{"compound": "aluminum nitride", "system": "Pt_{Al}, charge +1, spin 1, about C3v symmetry, nucleus: Al with 4 N at 1.87 to 1.91 Å, 2.99 Å from the atom with the most spin, mean of 3 alike", "method": "PBEsol on HSE06 geometries", "remark": "the isotropic part lacks core polarization", "isotropic hyperfine parameter a for ²⁷Al [MHz]": -3.47, "b(²⁷Al) = (A_∥ − A_iso)/2 [MHz]": 0.39}